Calculated properties

According to DFT-PBEsol, MoSi2-type AlAu₂ has a heat of formation of -0.36 eV/atom. In experiments on AlAu2 (phase not stated), the formation enthalpy is -25 kcal/mol, or -0.361 eV/atom (298 K). At the revPBE level, MoReTe₄ (molybdenum rhenium telluride) (P-6m2) shows a net magnetization of 0.13 μ_B/atom. According to PBE+D3(BJ), Al2AsSbO8 (P222) has an atomic volume of 15.2 Å3/atom. According to DFT-PBE, ordered Ta₀.₅Nb₀.₅N (P-6m2) has a minimum optical phonon frequency ω_min at the Γ point (imaginary modes negative) of 175.5 cm⁻¹.